- hcp Cu, P = 6 GPa: GGA-PBEsol lowest optical phonon at the zone centre (negative if imaginary) 118.6 cm⁻¹
- trigonal Mg2CaAs2 (P-3m1, #164), under biaxial strain of -0.8% in the (0001) plane: PET-OMat-S+D3(BJ) (machine-learned potential) lowest optical phonon at the zone centre (negative if imaginary) 114.3 cm⁻¹
- tetragonal CoPtGeSi (P4mm, #99): PET-OMat-S (machine-learned potential) lowest optical phonon at the zone centre (negative if imaginary) 119.7 cm⁻¹
- trigonal Bi2Mg2Ca (P-3m1, #164): r²SCAN lowest optical phonon at the zone centre (negative if imaginary) 58.65 cm⁻¹
- tetragonal Al3W (I4/mmm, #139): SevenNet-0 (machine-learned potential) lowest optical phonon at the zone centre (negative if imaginary) 99.46 cm⁻¹
- tetragonal GaMnY (P4/nmm, #129): PET-OMat-S (machine-learned potential) lowest optical phonon at the zone centre (negative if imaginary) 100.8 cm⁻¹
- orthorhombic PbHfSrBaO6 (Pmm2, #25): SevenNet-0 (machine-learned potential) lowest optical phonon at the zone centre (negative if imaginary) -101.9 cm⁻¹
- tetragonal Tl3BrI2 (P4/mmm, #123): PET-OMAD-S (machine-learned potential) lowest optical phonon at the zone centre (negative if imaginary) 13.88 cm⁻¹
- CuPt-ordered In2PAs (R3m), +1% uniaxial strain along [0001]: r²SCAN lowest optical phonon at the zone centre (negative if imaginary) 50.23 cm⁻¹
- Sc3BSn (Pm-3m): PET-MAD-S 1.6 (machine-learned potential) lowest optical phonon at the zone centre (negative if imaginary) 125.8 cm⁻¹
- orthorhombic TiHf2CN2 (Imm2, #44): PET-OMat-S (machine-learned potential) lowest optical phonon at the zone centre (negative if imaginary) 134.9 cm⁻¹
- orthorhombic Zr2LaNaO6 (Imm2, #44): GGA-PBEsol lowest optical phonon at the zone centre (negative if imaginary) -43.17 cm⁻¹
- rhombohedral CuMo3WTa (R3m, #160): MACE-MPA-0 (machine-learned potential) lowest optical phonon at the zone centre (negative if imaginary) 81.95 cm⁻¹
- hexagonal AlInS3 (P63/mmc, #194): GGA-PBEsol lowest optical phonon at the zone centre (negative if imaginary) -36.38 cm⁻¹
- trigonal SnSi3 (P3m1, #156), +0.8% strain applied along the [11-20] axis: LDA lowest optical phonon at the zone centre (negative if imaginary) 64.36 cm⁻¹
- tetragonal Hf2SrPbO6 (I-42m, #121): MACE-MPA-0 (machine-learned potential) lowest optical phonon at the zone centre (negative if imaginary) -78.90 cm⁻¹
- ScInN2 (Pmn21), +1.6% uniaxial strain along [001]: r²SCAN lowest optical phonon at the zone centre (negative if imaginary) 97.06 cm⁻¹, mean electronic relative permittivity 6.369, long-wavelength refractive index (mean over directions) 2.524
- orthorhombic CdMgSeTe (Pmm2, #25): GGA-PBEsol lowest optical phonon at the zone centre (negative if imaginary) 44.12 cm⁻¹
- hexagonal RuLuB (P-62m, #189): PET-MAD-S 1.6 (machine-learned potential) lowest optical phonon at the zone centre (negative if imaginary) 49.99 cm⁻¹
- orthorhombic Ta2SiGe (Pmm2, #25): PET-OMAD-S (machine-learned potential) lowest optical phonon at the zone centre (negative if imaginary) 125.3 cm⁻¹
- rhombohedral InScO3 (R3c, #161): PET-OMAD-S (machine-learned potential) lowest optical phonon at the zone centre (negative if imaginary) 137.6 cm⁻¹
- cubic perovskite KSnI3 (Pm-3m), at 8 GPa: r²SCAN (remark: doubtful: the k-mesh, or the interpolation on it, may be too coarse) lowest optical phonon at the zone centre (negative if imaginary) -35.69 cm⁻¹
- cubic Cu4NH (P-43m, #215): GGA-PBEsol lowest optical phonon at the zone centre (negative if imaginary) 59.77 cm⁻¹
- trigonal Cd2AsBr (P3m1, #156): GGA-PBEsol lowest optical phonon at the zone centre (negative if imaginary) 30.75 cm⁻¹
- rhombohedral ZnGeN2 (R3m, #160), using the ZnSiN2 cell parameters: GGA-PBE lowest optical phonon at the zone centre (negative if imaginary) 107.3 cm⁻¹
- orthorhombic AlGa2As3 (Imm2, #44), under biaxial strain of -2% in the (001) plane: SevenNet-l3i5 (machine-learned potential) lowest optical phonon at the zone centre (negative if imaginary) 75.95 cm⁻¹
- monoclinic ZrHfGe2O8 (C2/m, #12): SevenNet-0 (machine-learned potential) lowest optical phonon at the zone centre (negative if imaginary) -73.37 cm⁻¹
- cubic perovskite SnCaO3: CHGNet 0.3.0 (machine-learned potential) lowest optical phonon at the zone centre (negative if imaginary) -144.0 cm⁻¹
- SiO2 (P42/mnm), on the lattice of GeO2: GGA-PBEsol lowest optical phonon at the zone centre (negative if imaginary) 217.8 cm⁻¹, mean electronic relative permittivity 3.921, long-wavelength refractive index (mean over directions) 1.980, birefringence (extraordinary less ordinary index) 0.063 [observed: unstrained SiO2 (amorphous): refractive index = 1.46 (glass); unstrained SiO2 (phase not stated): electronic permittivity = 2.3 (square of refractive index); unstrained SiO2 (quartz, P3121): size of the birefringence = 0.009 (amethyst quartz)]
- cubic AgNaO (F-43m, #216), under biaxial strain of -1% in the (001) plane: PET-MAD-S 1.6 (machine-learned potential) lowest optical phonon at the zone centre (negative if imaginary) 138.9 cm⁻¹
- HfTi3 (P4/mmm): GGA-PBE lowest optical phonon at the zone centre (negative if imaginary) 97.15 cm⁻¹
- GaAs, under biaxial strain of +3% in the (001) plane, other dimensions fixed: bond-order (force field) lowest optical phonon at the zone centre (negative if imaginary) 283.4 cm⁻¹